DFT results

r2SCAN-D4//ωB97X-D3(BJ) run on dissociative electron attachment to gas-phase SiCl2(OH) producing SiCl2⁻ and OH (remark: not checked against measurements) finished: thermochemical threshold energy at 0 K = 2.40 eV